crystal  symmetry  case  functional  remark  d_min(Zn-O) at the core [Å]  upper limit of the zinc–oxygen bond lengths at the core [Å]
zinc monoxide  P63mc, No. 186  pure screw threading dislocation with b = [0001], [0001] Burgers vector, [0001] line, energetically preferred core among those found, dipole supercell, dipole separation 19 Å  r2SCAN meta-GGA  not checked against measurements; the double 6 ring is named only for its starting structure  1.87  2.15